Computed values

Calculations on Cu at the Σ7 (321)[-111] symmetric tilt grain boundary in bcc Mo (substituting for Mo, 5.38 solute atoms per nm²) with LAK + Landauer transport (remark: the same calculation in r2SCAN missed its lab check on pure metals' clean boundaries; may not be converged) yield a specific resistance added to the clean boundary's of 0.29 fΩ m², a specific resistance of 1.09 fΩ m², a mean electron reflection probability of 55.6 % and a Landauer conductance per area of 0.5091 ×10¹⁵ S/m².
Calculations on P at the Σ5 (210)[001] symmetric tilt grain boundary in fcc Rh (interstitial, 1.24 solute atoms/nm²) with LAK + Landauer transport (remark: the same calculation in r2SCAN missed its lab check on pure metals' clean boundaries; may not be converged) yield a specific resistance added to the clean boundary's of 0.020 fΩ m², a specific resistance of 0.322 fΩ m², a mean electron reflection probability of 43.3 % and a Landauer conductance per area of 1.344 ×10¹⁵ S/m².
Calculations on titanium at a coherent Σ3 (111)[1-10] twin boundary in face-centered cubic copper (solute in place of Cu, solute density per area 3.01 nm⁻²) with LAK + Landauer transport (remark: the same calculation in r2SCAN missed its lab check on pure metals' clean boundaries; the solute hardly binds there; the solute's site lies off the boundary plane; may not be converged) yield a specific resistance added to the clean boundary's of 0.496 fΩ m², a specific resistance of 0.521 fΩ m², a mean electron reflection probability of 36.8 % and a Landauer conductance per area of 0.7054 ×10¹⁵ S/m².
With PBEsol + Landauer transport, we obtain for W at the symmetric (10-12)[1-210] tilt GB in Ru (hcp) (solute in place of Ru, solute density per area 5.84 nm⁻²) (remark: the same calculation in r2SCAN missed its lab check on pure metals' clean boundaries; may not be converged) a specific resistance added to the clean boundary's of 0.004 fΩ m², a specific resistance of 0.548 fΩ m², a mean electron reflection probability of 48.7 % and a Landauer conductance per area of 0.8888 ×10¹⁵ S/m².
Calculations on Ni solutes at the symmetric Σ3 (111)[1-10] tilt boundary in bcc W (interstitial, 1.44 solute atoms/nm²) with LAK + Landauer transport (remark: the same calculation in r2SCAN missed its lab check on pure metals' clean boundaries; may not be converged) yield a specific resistance added to the clean boundary's of -0.24 fΩ m², a specific resistance of 1.44 fΩ m², a mean electron reflection probability of 51.5 % and a Landauer conductance per area of 0.3575 ×10¹⁵ S/m².
Calculations on Al substituting for Sc at the asymmetric 35.4° grain boundary (1 -4 1)/(-11 -4 5) (Σ27) in L12 Al3Sc (3.76 antisite defects per nm², lowest-energy structure found) with r2SCAN + Landauer transport (remark: this method missed its lab check on pure metals' clean boundaries; includes any change in the boundary's own structure) yield a specific resistance added to the clean boundary's of -0.023 fΩ m².
Calculations on phosphorus substituted for silicon at the (011) twin boundary in MnP-structured NiSi (boundary loaded with 1.51 solute atoms per nm²) with PBEsol + Landauer transport (remark: the same calculation in r2SCAN missed its lab check on pure metals' clean boundaries; may not be converged) yield a specific resistance added to the clean boundary's of -0.040 fΩ m², a specific resistance of 1.74 fΩ m², a mean electron reflection probability of 49.8 % and a Landauer conductance per area of 0.2862 ×10¹⁵ S/m².
Calculations on Mg substituting for Al at the Σ5 (310)[001] symmetric tilt grain boundary in CsCl-type RuAl (3.55 solute atoms per nm²) with LAK + Landauer transport (remark: the same calculation in r2SCAN missed its lab check on pure metals' clean boundaries; may not be converged) yield a specific resistance added to the clean boundary's of 0.1 fΩ m², a specific resistance of 2.67 fΩ m², a mean electron reflection probability of 77.7 % and a Landauer conductance per area of 0.2905 ×10¹⁵ S/m².
With LAK + Landauer transport, we obtain for substitutional Ti on Cu sites at the θ-CuAl2 (112)[1-10] symmetric tilt boundary (boundary loaded with 1.21 solute atoms per nm²) (remark: the same calculation in r2SCAN missed its lab check on pure metals' clean boundaries; may include another fault beside the boundary; a lower structure may exist; may not be converged) a specific resistance added to the clean boundary's of 0.204 fΩ m², a specific resistance of 0.816 fΩ m², a mean electron reflection probability of 44.3 % and a Landauer conductance per area of 0.5427 ×10¹⁵ S/m².
With PBEsol + Landauer transport, we obtain for Zn at the Σ11 STGB (boundary plane (113), tilt axis [1-10]) in fcc Ir (solute in place of Ir, solute density per area 8.16 nm⁻²) (remark: the same calculation in r2SCAN missed its lab check on pure metals' clean boundaries; may not be converged) a specific resistance added to the clean boundary's of 0.405 fΩ m², a specific resistance of 0.683 fΩ m², a mean electron reflection probability of 58.4 % and a Landauer conductance per area of 0.8542 ×10¹⁵ S/m².
Calculations on Cl substituting for Ni at the Σ3 (111)[1-10] symmetric tilt grain boundary in CsCl-type NiAl (boundary loaded with 7.04 solute atoms per nm²) with PBEsol + Landauer transport (remark: the same calculation in r2SCAN missed its lab check on pure metals' clean boundaries; the solute changed the boundary's structure; the solute may have parted the grains; may not be converged) yield a specific resistance added to the clean boundary's of 10.1 fΩ m², a specific resistance of 10.8 fΩ m², a mean electron reflection probability of 92.1 % and a Landauer conductance per area of 0.08515 ×10¹⁵ S/m².